Electrons in Tl2Sr(SeO4)2 [R-3m] was studied in HSE06 + spin-orbit coupling, where its highest power factor normalised by the relaxation time at 300 K equals 12 ×10¹⁰ W/(m K² s), its highest power factor normalised by the relaxation time at 600 K equals 28 ×10¹⁰ W/(m K² s) and its highest power factor normalised by the relaxation time at 900 K equals 40 ×10¹⁰ W/(m K² s).

Within HSE06 + spin-orbit coupling, electrons in Bi4Se3S3 [No. 26] is found to have a highest power factor normalised by the relaxation time at 300 K of 6.3 ×10¹⁰ W/(m K² s), a highest power factor normalised by the relaxation time at 600 K of 12 ×10¹⁰ W/(m K² s) and a highest power factor normalised by the relaxation time at 900 K of 17 ×10¹⁰ W/(m K² s).